Simulation summary

ZrTiMo₂N₂ in Pm
functional: PET-OMat-S (machine-learned potential)
shear modulus (VRH average): 98.55 GPa
E_VRH: 256.9 GPa
Poisson's ratio (Hill): 0.303
polycrystalline longitudinal sound velocity: 6.760 km/s
polycrystalline transverse sound velocity: 3.593 km/s
elastic-constant Debye temperature T_D: 508.2 K

CaYCuGa in F-43m
functional: PET-OMat-S (machine-learned potential)
shear modulus (VRH average): 28.78 GPa
E_VRH: 73.30 GPa
c11: 78.60 GPa
c12: 41.66 GPa
c44: 38.74 GPa
Poisson's ratio (Hill): 0.274

Nb₅Cu in Cmmm
functional: PET-OMat-S (machine-learned potential)
shear modulus (VRH average): 41.15 GPa
E_VRH: 113.9 GPa
Poisson's ratio (Hill): 0.384
polycrystalline longitudinal sound velocity: 5.099 km/s
polycrystalline transverse sound velocity: 2.212 km/s
elastic-constant Debye temperature T_D: 287.2 K

WMoRh2 in P4/mmm
functional: PET-OMat-S (machine-learned potential)
shear modulus (VRH average): 140.9 GPa
E_VRH: 360.2 GPa
c11: 538.7 GPa
c12: 95.35 GPa
c13: 179.7 GPa
c33: 444.6 GPa